DFT-r2SCAN gives 4H-SiC (P63mc) with As on 6.25% of the C sites (3.0×10²¹ cm⁻³) (periodic array of neutral dopants, site beside 4 Si (hexagonal), at the undoped r2SCAN lattice, site symmetry 3m, no spin-orbit coupling) (remark: not checked against measurements; another form is close in energy, and other methods may prefer it; its carriers are neither clearly free nor bound; the valence band edge is ill-defined) a calculated mean energy of the second-lowest impurity band in the gap (above the valence band edge) of 2.17 eV, a calculated bottom of the second-lowest impurity band in the gap (above the valence band edge) of 1.08 eV, a calculated top of the second-lowest impurity band in the gap (above the valence band edge) of 2.73 eV, a filling of the second-lowest impurity band in the gap of 50 %, a share on As of the second-lowest impurity band in the gap of 9 % and a share on As's neighbors of the second-lowest impurity band in the gap of 32 %.